Calculated properties

Q: What does r²SCAN+DMFT at 600 K with a fixed double counting, paramagnetic give for full-Heusler AlCo2Mn?
A: The paramagnet's gap by DMFT is 0.0 eV.

Task: estimate the r2SCAN result for LaNiO6RuSr (space group No. 7).
Answer: density 6.62 g/cm³, energy above competing phases -26 meV/atom and cohesive energy 5.69 eV/atom